bare Ir(111) slab, reaction MoCl5 → MoCl4* + Cl*, lateral cell area: 1.02 nm² by r2SCAN+rVV10 → Bader charge of the reacting Mo atom at the transition state 1.64 e, Bader charge of the reacting Cl atom at the transition state -0.41 e
bare Cu(111) slab, reaction MoCl5 → MoCl4* + Cl* at a full inhibitor layer of acetylacetone (enol) (bound by Hacac → C5H7O2* + ½ H2; 2.7 per nm²), less one molecule per cell,, lateral cell area: 1.48 nm² by r2SCAN+rVV10 (remark: an unconfirmed saddle) → Bader charge of the reacting Mo atom at the transition state 1.44 e, Bader charge of the reacting Cl atom at the transition state -0.58 e
bare Pt(111) slab, reaction MoOF4 → MoF4* + O*, lateral cell area: 1.07 nm² by r2SCAN+rVV10 (remark: its electronic state is in doubt) → Bader charge of the reacting Mo atom at the transition state 2.57 e, Bader charge of the reacting O atom at the transition state -0.81 e
amorphous Al2O3 with 7.2 OH per nm², carrying the product of O-H* + MoOCl4 → O-MoOCl3* + HCl, reaction MoOCl3* + H2 → MoHOCl2* + HCl, 1.11 nm² cell by r2SCAN+rVV10 (remark: one patch of a glass that a learned potential made; the slab has a lower form) → Bader charge of the reacting Mo atom at the transition state 2.49 e, Bader charge of the reacting Cl atom at the transition state -0.77 e
monolayer MoS2, with one top S in 16 missing, etch step NF3(g) → F (on 2 Mo) + NF2 (near the surface, with no covalent bond to it) (NF3 breaking its N-F bond), periodic slab with a lateral area of 1.40 nm² by r2SCAN+rVV10 (remark: charges from the smooth valence density) → Bader charge of the reacting Mo atom at the transition state 1.19 e, Bader charge of the reacting N atom at the transition state 0.80 e, Bader charge of the reacting F atom at the transition state -0.45 e
bare Mo(110), reaction Ru(EtCp)2 → C14H17Ru* + H* (by C-H scission; Ru(EtCp)2 = bis(ethylcyclopentadienyl)ruthenium) at a full inhibitor layer of bis(dimethylamino)dimethylsilane (bound by SiMe2(NMe2)2 → SiC6H17N2* + ½ H2; 2.0 per nm²), less one molecule per cell,, 1.54 nm² cell by r2SCAN+rVV10 (remark: an unconfirmed saddle; the inhibitors move aside, over an unknown barrier) → Bader charge of the reacting Mo atom at the transition state 0.23 e, Bader charge of the reacting C atom at the transition state -0.44 e, Bader charge of the reacting H atom at the transition state -0.15 e
hydroxylated monoclinic ZrO2(-111), with 4.5 bridging OH per nm², carrying the product of O-H* + MoO2Cl2 → O-MoO2Cl* + HCl, reaction MoO2Cl* + H2 → MoHO2* + HCl, lateral cell area: 1.33 nm² by r2SCAN+rVV10 (remark: the precursor's own reaction is doubtful) → Bader charge of the reacting Mo atom at the transition state 2.61 e, Bader charge of the reacting Cl atom at the transition state -0.45 e
surface product of Mo(NMe2)4 + O-H* → O-Mo(NMe2)3* + NHMe2 on a-SiO2 with 4.1 OH sites per square nanometer, reaction Mo(NMe2)3* + H2 → MoH(NMe2)2* + HNMe2, lateral cell area: 1.45 nm² by r2SCAN+rVV10 (remark: a structure isn't fully relaxed; one patch of a glass that a learned potential made; the slab has a lower form) → Bader charge of the reacting Mo atom at the transition state 1.92 e, Bader charge of the reacting N atom at the transition state -1.15 e
bare W(110) slab, reaction MoCl5 → MoCl4* + Cl* at a full inhibitor layer of aniline (bound by aniline → C6H6N* + ½ H2; 2.0 per nm²), lateral cell area: 1.48 nm² by r2SCAN+rVV10 (remark: an unconfirmed saddle; other bonds change too) → Bader charge of the reacting Mo atom at the transition state 0.92 e, Bader charge of the reacting Cl atom at the transition state -0.65 e